Computed values

Formula; Symmetry; Functional; Result; experiment
BaPd2O3; I4_1/amd, no. 141; HSE06 hybrid DFT; "theoretical minimum direct band gap 3.02 eV; theoretical fundamental gap including spin–orbit effects 2.76 eV"; -
Na2SrHfS4; P2/m; HSE06 hybrid DFT; "theoretical minimum direct band gap 2.24 eV; theoretical fundamental gap including spin–orbit effects 2.24 eV; theoretical spin-orbit-corrected direct band-gap energy 2.24 eV"; -
RbLi2AsI6; R-3, no. 148; HSE06 hybrid DFT; "theoretical minimum direct band gap 3.40 eV; theoretical fundamental gap including spin–orbit effects 3.11 eV; theoretical spin-orbit-corrected direct band-gap energy 3.17 eV"; -
PCl5 (phosphorus pentachloride); P4/n, no. 85; HSE06 hybrid DFT; "theoretical minimum direct band gap 3.17 eV; theoretical fundamental gap including spin–orbit effects 3.17 eV"; -
PI3 (phosphorus triiodide); P6_3, no. 173; HSE06 hybrid DFT; "theoretical minimum direct band gap 2.75 eV; theoretical fundamental gap including spin–orbit effects 2.56 eV; theoretical spin-orbit-corrected direct band-gap energy 2.56 eV"; -
NaLiCO3 (lithium sodium carbonate); P-6, no. 174; HSE06 hybrid DFT; "theoretical minimum direct band gap 6.58 eV; theoretical fundamental gap including spin–orbit effects 6.54 eV"; -
LaAcFeN3; P2_1/m, no. 11; HSE06 hybrid DFT; "theoretical minimum direct band gap 1.61 eV; theoretical fundamental gap including spin–orbit effects 1.48 eV"; -
LaMnInS3; P21/m; HSE06 hybrid DFT; theoretical minimum direct band gap 2.55 eV; -
TlBaAsS4; P2_1/m, no. 11; HSE06 hybrid DFT; "theoretical minimum direct band gap 2.57 eV; theoretical fundamental gap including spin–orbit effects 2.48 eV; theoretical spin-orbit-corrected direct band-gap energy 2.53 eV"; -
Cs2Cu3CrF12; R-3m, no. 166; r2SCAN+U; theoretical minimum direct band gap 1.13 eV; -
C26H18N6O12; P-1, no. 2; HSE06 hybrid DFT; "theoretical minimum direct band gap 2.98 eV; theoretical fundamental gap including spin–orbit effects 2.96 eV"; -
Tl2Cd(TeO3)2; C2/m; HSE06 hybrid DFT; "theoretical minimum direct band gap 2.74 eV; theoretical fundamental gap including spin–orbit effects 2.27 eV; theoretical spin-orbit-corrected direct band-gap energy 2.66 eV"; -
cubic struvite analogue CsMgAsO4·6H2O; -; HSE06 hybrid DFT; "theoretical minimum direct band gap 6.20 eV; theoretical fundamental gap including spin–orbit effects 6.16 eV"; -
AgTiF5; Immm, no. 71; HSE06 hybrid DFT; "theoretical minimum direct band gap 3.45 eV; theoretical fundamental gap including spin–orbit effects 3.31 eV"; -
FeCr2O8(NO2); C2/m, no. 12; HSE06 hybrid DFT; theoretical minimum direct band gap 3.13 eV; -
BaNbO(IO3)5; Cc, no. 9; HSE06 hybrid DFT; "theoretical minimum direct band gap 4.30 eV; theoretical fundamental gap including spin–orbit effects 4.23 eV; theoretical spin-orbit-corrected direct band-gap energy 4.27 eV"; band gap = 3.64 eV